(110) surface of molybdenum with a 2×1 superstructure of oxygen in threefold hollows at half-monolayer coverage, intact adsorbed 1,3-dimethylimidazol-2-ylidene, areal coverage of 0.89 per square nanometer by r²SCAN on r²SCAN+rVV10 geometries => work function of the adsorbate-covered surface 3.42 eV